Computed values

NaMoO2 [P-1], V substituting for Mo (site 2 of 2), 1 in 8
functional: PET-OMAD-S (machine-learned potential)
energy of substitution: -1.36 eV

iron nickel selenide FeNiSe$_4$ [No. 12], Mn$_{\mathrm{Ni}}$ defect, site fraction 1/6
functional: SevenNet-0 (machine-learned potential)
remark: doubtful: it includes the strain energy of another functional's geometry
energy of substitution: -0.10 eV